Simulation summary

compound & symmetry & case & method & strain component in the direction normal to (0001) [%] \\
\hline
Sr2NiCuSb2 & P-6m2 & -2.4% biaxial strain in the (0001) plane & r2SCAN & 1.648 \\
Zn2MgO3 & P3m1, trigonal & biaxially strained by +4.5% in the (0001) plane & r2SCAN & -3.346 \\
skippenite (Bi2Se2Te) & - & biaxially strained by +1.5% in the (0001) plane & r2SCAN+D3(BJ) & -1.709 \\
Mo2WSe2Te4 & P-6m2, hexagonal & biaxially strained by -3% in the (0001) plane & r2SCAN+rVV10 & 1.274 \\
Ga6N2P3As & P3m1 & +3% biaxial strain in the (0001) plane & r2SCAN & -1.221 \\
ordered GeSe0.5Te0.5 & R3m, rhombohedral & biaxially strained by +1% in the (0001) plane & rev-vdW-DF2 & -0.917 \\
VMgCaI6 & P312, trigonal & biaxially strained by +1% in the (0001) plane & HSE06+D3 & -0.702 \\
MoNaCsCl6 & P312, trigonal & biaxially strained by -2.4% in the (0001) plane & r2SCAN & 2.511 \\
Bi2Pt2Pd & R-3m, rhombohedral & biaxially strained by -1% in the (0001) plane & r2SCAN & 1.157 \\
BaB2SnO6 & R-3, rhombohedral & biaxially strained by -1% in the (0001) plane & r2SCAN & 1.552 \\
rhombohedral BN & - & biaxially strained by -1% in the (0001) plane & r2SCAN+rVV10 & -0.081 \\
Ga4In3P6As & R3m, rhombohedral & biaxially strained by +1.5% in the (0001) plane & HSE06 & -0.714 \\
ordered InP0.25Sb0.75 & R3m, rhombohedral & biaxially strained by -1.5% in the (0001) plane & r2SCAN & 0.892 \\
GaTiB & P-6m2, hexagonal & biaxially strained by +0.5% in the (0001) plane & PBEsol & -0.320 \\
ordered Mg0.5Zn0.5O & P3m1, trigonal & biaxially strained by -2% in the (0001) plane & r2SCAN & 2.063 \\
Ca2Rh3As & R-3m & +0.5% biaxial strain in the (0001) plane & r2SCAN & -0.387 \\
SnPbSc2O6 & R3, rhombohedral & biaxially strained by +2% in the (0001) plane & HSE06 & -1.694 \\
Al2CaC2 & P-3m1, trigonal & biaxially strained by -2.4% in the (0001) plane & r2SCAN & 0.896 \\
Li5HF4 & R-3m & +3% biaxial strain in the (0001) plane & r2SCAN & -0.946 \\
1T-GeI2 & - & biaxially strained by +1.5% in the (0001) plane & r2SCAN+rVV10 & -1.104 \\
CuGaW2O6 & R3 & -0.8% biaxial strain in the (0001) plane & r2SCAN & 0.708 \\
AlB5N6 & P3m1, trigonal & biaxially strained by +1.5% in the (0001) plane & r2SCAN & -0.251 \\
RbScTe2 & P63/mmc & +0.8% biaxial strain in the (0001) plane & r2SCAN & -0.513 \\
Al5GaN5P & P3m1, trigonal & biaxially strained by +2% in the (0001) plane & PBEsol & -1.495 \\